Li2CdSiS4 [I-42m] | r2SCAN+rVV10 | E_f -0.99 eV per atom
Al10Ga4Ca2Sr10O32Te [I-4] | r2SCAN meta-GGA | E_f -3.04 eV per atom
magnesium cadmium vanadium fluoride (Mg4CdV3F16) [Imm2] | r2SCAN+U | E_f -3.34 eV per atom
AlScTeO6 [P42nm] | r2SCAN+rVV10 | E_f -2.56 eV per atom